Calculated properties

Crystal & Symmetry & System & Theory & Remark & Result \\
\hline
amorphous InGaZnO₄ (a-InGaZnO₄) & - & Ga atom (neighbours O at 1.84, 1.86, 1.88 and 1.88 Å; nearest metal In at 2.93 Å; 2.84 Å from the defect) at interstitial H (charge +1; as a hydroxyl; nearest metals Ga at 2.5 Å, Zn at 2.5 Å, Zn at 2.7 Å, Ga at 2.7 Å and Ga at 2.8 Å) & r2SCAN ΔSCF & not checked against measurements; a learned potential made the glass; includes a lasting rearrangement of the glass; without the cell's charged background, about 0.2 eV higher per unit of positive charge & core-electron binding energy shift ΔCEBE of Ga 2p from the Ga mean in the defect-free film 0.61 eV \\
TiO₂ in the anatase structure with 1 O vacancy accompanying 2 O-site N per 8 formula units & - & lowest-energy configuration found, zero stress & HSE06 on r2SCAN+rVV10 geometries & the same calculation in r2SCAN+rVV10 missed its lab check; these methods wrongly put other TiO2 phases below rutile & relative energy (rutile = 0) -168.7 meV per formula unit \\
substitutional Ge_(1−x)Ga_x (Fd-3m, x = 3.12%, [Ga] = 1.4×10²¹ cm⁻³) & - & periodic dopants in the neutral charge state, undoped r2SCAN lattice vectors, spin-orbit effects omitted, bottom of the conduction band taken at L & r²SCAN & the same calculation in HSE06 missed its lab check & BM shift (undoped host, RBA, same hole density p) 0.923 eV; optical mass m_opt of the pristine host in the rigid-band approximation (RBA) at equivalent hole doping 0.316 mₑ; rigid-band unscreened plasma energy of the pristine host at equal hole density 2.44 eV \\
the reaction CCHCHCHC* → CHCHC* + CHC* on Si-terminated Mo3Si(110) & - & - & RPBE//rev-vdW-DF2 & not checked against measurements & reaction energy with each species adsorbed separately 0.22 eV \\
amorphous In-Ga-Zn oxide (In:Ga:Zn = 1:1:4) & - & In atom (bonded to 6 O at 2.18 to 2.38 Å), defect-free, quenched sample 2 & r2SCAN with semicore states & such values missed their lab check, which had only other elements; a learned potential made the glass & indium-115 quadrupolar coupling C_Q 269 MHz \\
unsupported 2-cation-layer (100) slab cleaved from ferroelectric o-Hf₀.₅Zr₀.₅O₂ (Pca21) & - & bulk P ∥ c, alternating Hf/Zr planes, unpassivated, faces labeled by P as cut & r2SCAN+rVV10 & not checked against measurements; the film left that phase as it relaxed, and what it became depends on the search & effective co-ordination number of cation layer 1, counting inwards from the face with positive bound polarisation charge 4.5; effective co-ordination number of cation layer 2, counting inwards from the face with positive bound polarisation charge 4.5 \\
the aqueous cleavage of the In-O bond of In(OH)2(H2O)-OSi(OH)3 (a cluster model of a silicate of In) by acid hydrolysis with H3O⁺ & - & 3 further explicit waters, etchant at 1 mol/L, hydrolysis & LC-ωPBE-D3(BJ)/SMD//B3LYP-D4 & this method missed its lab check; includes the metal's uptake of water; the metal may hold too few waters; forms with a further bridge, which can be much lower, were left out & ΔGRC relative to isolated reactants (T = 25 °C) -48.1 kJ mol⁻¹; Gibbs free energy of activation for In–O bond cleavage at 25 °C relative to the separated reactants -7.1 kJ mol⁻¹; product-complex free energy at 25 °C, referenced to the free reactants -16.9 kJ mol⁻¹ \\
fluorinated α-Al2O3(0001), with 15.3 F per nm² & - & reaction Al(Me2amd)3* → Al vacancy + Al(Me2amd)3(g) (Me2amd = N,N'-dimethylacetamidinate) at a top Al atom (originally bonded to 3 O and 3 F), 1.37 nm² cell & ωB97M-V//r2SCAN+rVV10 & not checked against measurements; a state may be metastable & energy cost of releasing the etch product from the surface into the gas phase 1.01 eV \\
monoclinic hafnium oxide & - & fluorine substituting for oxygen (F(O)), charge 0, spin 1/2, on the O site with 3 Hf at a mean 2.08 Å, about C1 symmetry, nucleus: Hf with 7 O at 2.05 to 2.24 Å, 3.38 Å from the atom with the most spin & HSE06 & hardly checked against measurements for such a metal; the orbital term is left out, and may be large; the isotropic part lacks core polarization & principal component of A(¹⁷⁷Hf) with the smallest absolute value 17.3 MHz; intermediate-magnitude principal value of the ¹⁷⁷Hf hyperfine tensor 20.1 MHz; ¹⁷⁷Hf A-tensor eigenvalue of largest magnitude 20.3 MHz \\
model of the native oxide film on cobalt, wurtzite CoO(0001) with bridging OH at a surface density of 5.7 nm⁻² & - & reaction MoO2Cl2 → MoO2Cl* + Cl*, 1.40 nm² surface unit cell & rev-vdW-DF2//r2SCAN+rVV10 & r2SCAN+rVV10 missed its lab check on barriers; other bonds change too; this method nearly closes the oxide's gap & TS energy relative to separated reactants -2.07 eV \\
CH₃NCH₂ adsorbed on the Mo/N-terminated (001) surface of β-Mo₂N & - & - & RPBE//rev-vdW-DF2 & the same calculation in rev-vdW-DF2 missed its lab check on binding energies & harmonic-oscillator adsorption free energy at 10 Pa, 200 °C 0.05 eV; harmonic-oscillator adsorption free energy at 10 Pa, 300 °C 0.33 eV; harmonic-oscillator adsorption free energy at 10 Pa, 400 °C 0.60 eV \\
methyl-terminated OSG (SiCOH) with Me/Si ≈ 0.67 (Si₂₇C₁₈O₄₅H₅₄ cell) & - & one Kr atom, diffusion bottleneck in a single cell, its center 1.93 Å from the closest atom of the guest-free glass, closest contact d(Kr–H) = 2.76 Å & transition-state theory on r2SCAN+rVV10 & not checked against measurements; the glass is a bond-switching model; uncertain by an order of magnitude or more; a real film may be far more permeable & log10 permeability coefficient (mol m⁻¹ s⁻¹ Pa⁻¹) for that cell at 25 °C, dilute gas -14.9; log10 permeability coefficient (mol m⁻¹ s⁻¹ Pa⁻¹) for that cell at 200 °C, dilute gas -14.5; log10 permeability coefficient (mol m⁻¹ s⁻¹ Pa⁻¹) for that cell at 400 °C, dilute gas -14.3 \\
O-site N in amorphous In-Ga mixed oxide ([In]:[Ga] = 1:5) & - & site: O, original coordination: 2 Ga (1.83, 1.85 Å) + 1 In (2.13 Å), Fermi level: CBM, reference states: ½N₂ and ½O₂ & HSE06 & a learned potential made the glass; not checked against measurements, and a related check on crystals missed; one site in one model & defect formation energy, q = +1 6.35 eV; defect formation energy, q = -1 3.56 eV \\
(111)-oriented silicon in which every top surface atom carries one H atom & - & etch step (*Si)SiH2F + HF(g) + H2O(g) → *SiH + H2O(g) + SiH2F2(g) (HF breaking the last Si-Si back bond, with H2O as the proton's relay), 1.15 nm² supercell & transition-state theory on r2SCAN+rVV10 & this method missed its lab check on barriers & common logarithm of the rate coefficient in s⁻¹ for crossing the barrier from the adsorbed state at 25 °C -6.3; common logarithm of the rate coefficient in s⁻¹ for crossing the barrier from the adsorbed state at 250 °C 0.5; common logarithm of the rate coefficient in s⁻¹ for crossing the barrier from the adsorbed state at 600 °C 4.0 \\
Na adsorbed on free-standing single-layer h-BN & - & - & rev-vdW-DF2 & the conduction band edge is a weakly bound state; such values missed their lab check & (0/+) donor level below the conduction band 2.49 eV \\
β-silicon nitride & P6₃/m, hexagonal & arsenic substituting for silicon (As(Si)), net charge +1 per defect, number density 1 x 10^20/cm^3, scattering by free charge carriers excluded & PBEsol (partly with r2SCAN force constants) + T-matrix and Boltzmann transport & the same calculation in r2SCAN missed its lab check on dopants that give free carriers; the defect's scattering is probably a little low; this method makes the pure crystal's conductivity far too high & average phonon-defect scattering rate at 2 THz due to force-constant changes only 0.041 ns⁻¹; average phonon-defect scattering rate at 3 THz due to force-constant changes only 0.50 ns⁻¹; average phonon-defect scattering rate at 4 THz due to force-constant changes only 0.52 ns⁻¹; average phonon-defect scattering rate at 6 THz due to force-constant changes only 2.7 ns⁻¹; average phonon-defect scattering rate at 8 THz due to force-constant changes only 13 ns⁻¹; average phonon-defect scattering rate at 12 THz due to force-constant changes only 38 ns⁻¹ \\